{"compound": "GaAl3As4", "space_group": "Cm", "system": "+4.5% shear strain between [001] and [010]", "method": "r2SCAN", "mean nearest-neighbour distance [angstrom]": 2.442, "minimum first-shell coordination distance d_min of As [angstrom]": 2.440, "distance from arsenic to the furthest atom in its first coordination sphere [angstrom]": 2.476}
{"compound": "CsCl-type lithium auride", "system": "+3% biaxial strain in the (111) plane, other dimensions held", "method": "r2SCAN", "remark": "doubtful", "mean nearest-neighbour distance [angstrom]": 2.667, "minimum first-shell coordination distance d_min of Li [angstrom]": 2.667, "distance from lithium to the furthest atom in its first coordination sphere [angstrom]": 2.738}
{"compound": "rhombohedral ordered Cd₀.₂₅Zn₀.₇₅O", "space_group": "R3m", "system": "on the lattice of MgZn3O4", "method": "r2SCAN", "mean nearest-neighbour distance [angstrom]": 1.935, "⟨d⟩ from the Cd site to its 4 NNs [angstrom]": 2.108}
{"compound": "ZnWO₄ (zinc tungstate)", "system": "nanosheet, -1% biaxial strain in its plane", "method": "PBEsol", "mean nearest-neighbour distance [angstrom]": 1.847, "separation of the outermost nuclei along the surface normal [angstrom]": 4.489, "minimum first-shell coordination distance d_min of Zn [angstrom]": 1.932, "distance from zinc to the furthest atom in its first coordination sphere [angstrom]": 1.973}
{"compound": "monoclinic PtNiGeSi", "space_group": "P2₁", "system": "+3% biaxial strain in the (100) plane, other dimensions held", "method": "PBEsol", "mean nearest-neighbour distance [angstrom]": 2.435, "minimum first-shell coordination distance d_min of Ge [angstrom]": 2.475, "distance from germanium to the furthest atom in its first coordination sphere [angstrom]": 2.993}
{"compound": "cubic ordered Si₀.₃₇₅Ge₀.₆₂₅", "space_group": "P4̄3m", "system": "+1% biaxial strain in the (001) plane, other dimensions held", "method": "PBE", "mean nearest-neighbour distance [angstrom]": 2.458, "minimum first-shell coordination distance d_min of Si [angstrom]": 2.453, "distance from silicon to the furthest atom in its first coordination sphere [angstrom]": 2.453}
{"compound": "orthorhombic TiWO₅", "space_group": "Pmn2₁", "system": "+2.4% shear strain between [100] and [001]", "method": "PBEsol", "mean nearest-neighbour distance [angstrom]": 1.807, "minimum first-shell coordination distance d_min of Ti [angstrom]": 1.698, "distance from titanium to the furthest atom in its first coordination sphere [angstrom]": 1.698}
{"compound": "TaW2Nb", "space_group": "F-43m", "system": "on the lattice of TaW2Mo", "method": "PBEsol", "mean nearest-neighbour distance [angstrom]": 2.749, "⟨d⟩ from the Nb site to its 8 NNs [angstrom]": 2.749}
{"compound": "tetragonal Zr₂GeSiO₈", "space_group": "I4̄", "system": "-3% biaxial strain in the (001) plane, other dimensions held", "method": "PBEsol", "mean nearest-neighbour distance [angstrom]": 1.755, "minimum first-shell coordination distance d_min of O [angstrom]": 1.638, "distance from oxygen to the furthest atom in its first coordination sphere [angstrom]": 1.739}
{"compound": "trigonal Hf₂TaS₅Se", "space_group": "P3m1", "system": "+3% uniaxial strain along [1-100], other dimensions held", "method": "PBE+D3(BJ)", "mean nearest-neighbour distance [angstrom]": 2.531, "minimum first-shell coordination distance d_min of Ta [angstrom]": 2.498, "distance from tantalum to the furthest atom in its first coordination sphere [angstrom]": 2.643}
{"compound": "cubic ordered HgSe₀.₇₅S₀.₂₅", "space_group": "P4̄3m", "system": "on the lattice of Cd4Se3S", "method": "r2SCAN", "mean nearest-neighbour distance [angstrom]": 2.597, "⟨d⟩ from the Hg site to its 4 NNs [angstrom]": 2.631}
{"compound": "rhombohedral Cs₂O (cesium oxide)", "space_group": "R3̄m", "system": "+3% shear strain between [0001] and [1-100]", "method": "PBE", "mean nearest-neighbour distance [angstrom]": 2.881, "minimum first-shell coordination distance d_min of O [angstrom]": 2.881, "distance from oxygen to the furthest atom in its first coordination sphere [angstrom]": 2.881}
{"compound": "ordered ReS₁.₅Se₀.₅", "system": "nanosheet", "method": "PBE", "mean nearest-neighbour distance [angstrom]": 2.421, "separation of the outermost nuclei along the surface normal [angstrom]": 3.402, "unit-cell parameter a [angstrom]": 3.075, "unit-cell edge length b [angstrom]": 5.787, "⟨d⟩ from the Re site to its 6 NNs [angstrom]": 2.453}
{"compound": "monoclinic CoPt₂Ni", "space_group": "Cm", "system": "-1.5% uniaxial strain along [100], other dimensions held", "method": "PBEsol", "mean nearest-neighbour distance [angstrom]": 2.553, "minimum first-shell coordination distance d_min of Co [angstrom]": 2.546, "distance from cobalt to the furthest atom in its first coordination sphere [angstrom]": 2.721}
{"compound": "GeSSe", "system": "sheet", "method": "PBEsol", "mean nearest-neighbour distance [angstrom]": 2.463, "separation of the outermost nuclei along the surface normal [angstrom]": 2.906, "unit-cell parameter a [angstrom]": 3.478, "⟨d⟩ from the Ge site to its 6 NNs [angstrom]": 2.479}
{"compound": "Ga2SeTe2", "system": "sheet", "method": "PBE", "mean nearest-neighbour distance [angstrom]": 2.754, "separation of the outermost nuclei along the surface normal [angstrom]": 6.547, "unit-cell parameter a [angstrom]": 3.892, "⟨d⟩ from the Ga site to its 6 NNs [angstrom]": 2.781}